{"formula": "ordered W0.5Mo0.5Se2", "sg": "Pmma, no. 51", "case": "under biaxial strain of +1% in the (001) plane", "xc": "PBE+D3(BJ)", "strain energy [meV per atom]": 1.604, "mean biaxial stress (tension positive) [GPa]": 1.261}
{"formula": "ordered InP0.375As0.625", "sg": "Pm, no. 6", "case": "Pm site ordering, fraction of unlike pairs = 46%", "xc": "DFT (PBEsol)", "atomic volume [Å³/atom]": 27.2}